{"compound": "PbCd₃S₄", "space_group": "I4̄2m", "method": "LAK", "harmonic average of the effective mass of holes over crystal directions [m0]": 1.119}
{"compound": "LuGaAl₂O₆", "space_group": "R3m", "method": "r2SCAN", "harmonic average of the effective mass of holes over crystal directions [m0]": 1.218}
{"compound": "Cs3TaO2S2", "space_group": "Imm2", "method": "EV93", "remark": "doubtful", "harmonic average of the effective mass of holes over crystal directions [m0]": 3.201}
{"compound": "HfTi₂SnC₄", "space_group": "P3m1", "method": "EV93", "remark": "doubtful", "harmonic average of the effective mass of holes over crystal directions [m0]": 0.864}